First-principles data

## amorphous As2Se3, reaction As-Se + HF → As-F + H-Se of one molecule with one As-Se bond, lowest found in a search over such bonds
rev-vdW-DF2 on r2SCAN+rVV10 geometries results
remark: the same calculation in r2SCAN+rVV10 missed its lab check on reaction energies; a learned potential made the glass
energy of reaction from the separated gas molecule and glass, negative when energetically favored: 0.03 eV

## single Au atom adsorbed at the B step edge (triangular microfacet) of Os(0001)
RPBE results
E<sub>step</sub> − E<sub>terrace</sub> (adatom at the lower step edge): -0.316 eV